Calculations on Na₃Mn₂P₃ in Cmcm with r2SCAN yield a net magnetization of 0.0 μB/atom.
Calculations on ZnAlPO in C2/c with r2SCAN+rVV10 yield a net magnetization of 0.0 μB/atom.
Calculations on Ca₂Cu₂Te₃ in C2/m with r2SCAN yield a calculated direct band gap of 0.65 eV.
Calculations on TcAu₂Tl₅ in P4/nmm with r2SCAN yield a cell volume per atom of 25 Å³ per atom.
With r2SCAN, we obtain for ScIn₅O₄ in R-3m an E_f of -1.7 eV/atom.
With r2SCAN, we obtain for CdSc₂S₄ in Cmcm an E_f of -1.7 eV/atom.
With r2SCAN, we obtain for CeReRuB₆(110) surface in Imm2 a surface formation energy of 2.0 J/m².
Calculations on Ca₂MoO₄ in Pbca with r2SCAN+U yield a cell volume per atom of 13 Å³ per atom.